## Cs2RuClBr5 [#107]
AM05 results
remark: doubtful: it includes the strain energy of another functional's geometry
formation energy: -1.06 eV/atom

## CoPdZn2N [#123]
MACE-MPA-0 (machine-learned potential) results
volume: 12.5 Å³/atom